Crystal	Case	Functional	Remark	log10 of the upper limit to the rate constant in s⁻¹ at 300 °C in 100 Pa of N$_2$
gas-phase reaction NiCp(NO) → Ni(NO) + Cp	-	a collision-limit estimate on PBE0-D3(BJ) with Lindemann falloff	not checked against measurements	-15.7
the gas-phase reaction C2H2 → CHC + H	-	a collision-limit estimate on PBE0-D3(BJ) with Lindemann falloff	not checked against measurements	-36.9
gas-phase reaction Ir(MeCp)(cod) → Ir(cod) + MeCp	cod: 1,5-cyclooctadiene	a collision-limit estimate on ωB97M-V//PBE0-D3(BJ) with Lindemann falloff	not checked against measurements	-22.3
gas-phase reaction ScCp3 → ScCp2 + Cp	-	a collision-limit estimate on r2SCAN-D4//PBE0-D3(BJ) with Lindemann falloff	not checked against measurements	-4.6
gas-phase reaction iPr-dad → CH3CH(CH3)NCHCHN + CH3CHCH3	iPr-dad: 1,4-diisopropyl-1,4-diazabutadiene	a collision-limit estimate on CCSD(T)//PBE0-D3(BJ) with Lindemann falloff	not checked against measurements	-8.2
the gas-phase reaction TaI3 → TaI2 + I	-	a collision-limit estimate on ωB97M(2)//PBE0-D3(BJ) with Lindemann falloff	not checked against measurements; a ground state's spin is unsure	-15.6
gas-phase reaction SiCl3OCH(CH2N(CH3)2)(CH3) → SiCl3OCH(CH2NCH3)(CH3) + CH3	-	a collision-limit estimate on ωB97M(2)//PBE0-D3(BJ) with Lindemann falloff	not checked against measurements	-10.9
gas-phase reaction Si3H8 → SiH3SiH + SiH4	-	a collision-limit estimate on ωB97M(2)//PBE0-D3(BJ) with Lindemann falloff	not checked against measurements	-2.8
the gas-phase reaction Ni(EtCp)2 → Ni(EtCp) + EtCp	-	a collision-limit estimate on ωB97M(2)//PBE0-D3(BJ) with Lindemann falloff	not checked against measurements	-13.1
the gas-phase reaction Al(acac)I2 → Al(CH3)I2 + CH3C(O)CHCO	acac: acetylacetonate	transition-state theory on PBE0-D3(BJ) with Lindemann falloff	the same calculation in ωB97M-V missed its lab check on main-group rates; the saddle lies below the separated products; a bond opens before this saddle, over an unknown barrier	-11.7
gas-phase reaction Zr(N(CH3)2)4 → Zr(N(CH3)2)3(CH3N) + CH3	-	a collision-limit estimate on PBE0-D3(BJ) with Lindemann falloff	not checked against measurements	-11.4
the gas-phase reaction AlFI2 → AlFI + I	-	a collision-limit estimate on r2SCAN-D4//PBE0-D3(BJ) with Lindemann falloff	not checked against measurements	-15.8
gas-phase reaction AlHBr2 → AlHBr + Br	-	a collision-limit estimate on r2SCAN-D4//PBE0-D3(BJ) with Lindemann falloff	not checked against measurements	-24.6
gas-phase reaction Pt(CH2CHCH2)2 → Pt(CH2CHCH2) + CH2CHCH2	-	a collision-limit estimate on CCSD(T)//PBE0-D3(BJ) with Lindemann falloff	not checked against measurements; the program warned about an electronic state	-15.2
gas-phase reaction (CH3)2NNH2 → CH3NNH2 + CH3	-	a collision-limit estimate on r2SCAN-D4//PBE0-D3(BJ) with Lindemann falloff	not checked against measurements	-3.0
gas-phase reaction IrF4 → IrF3 + F	-	a collision-limit estimate on PBE0-D3(BJ) with Lindemann falloff	not checked against measurements	-18.7
gas-phase reaction W(C6H6)2 → W(C6H6) + C6H6	-	a collision-limit estimate on PBE0-D3(BJ) with Lindemann falloff	not checked against measurements; a ground state's spin is unsure; the products need a change of spin	-15.4
gas-phase reaction Al(C2H5)3 → Al(C2H5)2(CH2) + CH3	-	a collision-limit estimate on r2SCAN-D4//PBE0-D3(BJ) with Lindemann falloff	not checked against measurements	-9.1
gas-phase reaction AlBr2Cl → AlBrCl + Br	-	a collision-limit estimate on r2SCAN-D4//PBE0-D3(BJ) with Lindemann falloff	not checked against measurements	-22.9
gas-phase reaction AlClF2 → AlClF + F	-	a collision-limit estimate on PBE0-D3(BJ) with Lindemann falloff	not checked against measurements	-41.7
gas-phase reaction SiH3CH2CHCH2 → SiH3CHCHCH2 + H	-	a collision-limit estimate on CCSD(T)//PBE0-D3(BJ) with Lindemann falloff	not checked against measurements	-15.9
gas-phase reaction Al(CH3CH(CH2)CH3)2(CH3) → Al(CH3CH(CH2)CH3)2 + CH3	-	a collision-limit estimate on ωB97M(2)//PBE0-D3(BJ) with Lindemann falloff	not checked against measurements	-14.3
the gas-phase reaction WO2Br → WOBr + O	-	a collision-limit estimate on ωB97M-V//PBE0-D3(BJ) with Lindemann falloff	not checked against measurements	-46.2
gas-phase reaction NbCl4 → NbCl3 + Cl	-	a collision-limit estimate on ωB97M(2)//PBE0-D3(BJ) with Lindemann falloff	not checked against measurements	-19.7
the gas-phase reaction CH3Br → CH3 + Br	-	a collision-limit estimate on CCSD(T)//PBE0-D3(BJ) with Lindemann falloff	not checked against measurements	-13.7
gas-phase reaction Al(CH3CH(CH2)CH3)2Cp → Al(CH3CH(CH2)CH3)(CH3CHCH2)Cp + CH3	-	a collision-limit estimate on ωB97M-V//PBE0-D3(BJ) with Lindemann falloff	not checked against measurements	-11.7
gas-phase reaction NO → N + O	-	a collision-limit estimate on PBE0-D3(BJ) with Lindemann falloff	not checked against measurements	-50.4
gas-phase reaction SiI3OCH3 → SiI2OCH3 + I	-	a collision-limit estimate on PBE0-D3(BJ) with Lindemann falloff	not checked against measurements	-8.7
the gas-phase reaction Al(N(CH3)2)Cl2 → AlCl2 + N(CH3)2	-	a collision-limit estimate on ωB97M(2)//PBE0-D3(BJ) with Lindemann falloff	not checked against measurements	-16.2
the gas-phase reaction cyclo[C(CH3)CH2CH2CH2CH2CH] → cyclo[C(CH3)CH2CH2CH2CHCH] + H	-	a collision-limit estimate on ωB97M-V//PBE0-D3(BJ) with Lindemann falloff	not checked against measurements	-14.6
gas-phase reaction Nb((CH3)3CN)(N(CH3)2)3 → Nb(N(CH3)2)3 + (CH3)3CN	-	a collision-limit estimate on PBE0-D3(BJ) with Lindemann falloff	not checked against measurements; a species has a lower, rearranged form	-27.3
the gas-phase reaction Ni(EtCp)2 → Ni(EtCp)(CH3) + cyclo[C(CH2)CHCHCHCH]	-	transition-state theory on ωB97M(2)//PBE0-D3(BJ) with Lindemann falloff	the same calculation in ωB97M-V missed its lab check on main-group rates; the saddle lies below the separated products; a bond opens before this saddle, over an unknown barrier	-12.5